Q: What does r2SCAN ΔSCF give for the La_{Zr}–V_{O} pair in ordered Hf0.5Zr0.5O2 (Pc) (polar orthorhombic phase, Hf and Zr in alternate (001) planes, charge +1, on the O site with 2 Zr at 2.04 to 2.16 Å and 1 Hf at 2.13 Å, atom: Zr with 7 O at 2.00 to 2.89 Å, 2.4 Å from the defect) (remark: such values missed their lab check, which had only other elements)?
A: The core-level Zr 3d binding-energy shift (relative to the perfect crystal) is 0.17 eV, the initial-state part of the Zr 3d shift (relative to the perfect crystal) is 0.13 eV and the final-state (screening) part of the Zr 3d shift (relative to the perfect crystal) is 0.04 eV.